[r²SCAN] α-Al4SiC4: high-frequency dielectric constant ε∞ (r2SCAN) = 7.12
[r²SCAN] ZrTaIr2SnSb (#115): high-frequency dielectric constant ε∞ (r2SCAN) = 15.63